First-principles data

compound  symmetry  case  observed  method  remark  calculated Eg^dir [eV]
rock-salt SnTe  Fm-3m  on the lattice of PbTe  unstrained SnTe (NaCl type, Fm-3m): band gap 0.18 eV (at L)  DFT-PBE  doubtful: the gap is so narrow that the bands may be crossed or inverted  0.090